Computed values

tetragonal LiBiSiS₄ (P4/nbm, no. 125)
functional: r2SCAN+rVV10
elastic shear modulus: 18 GPa
Young's modulus E: 45 GPa

rhombohedral thallous hexafluorophosphate (TlPF₆) (R3̄m, no. 166)
functional: HSE06
calculated band gap E_g: 7.04 eV

(131)-oriented monoclinic Ti₂NbC₂ surface (C2/c, no. 15)
functional: r²SCAN
surface energy σ: 2.05 J m⁻²

triclinic Ba₂TiNb₂WO₁₂ (P1, no. 1)
functional: r2SCAN+rVV10
E_form: -3.10 eV atom⁻¹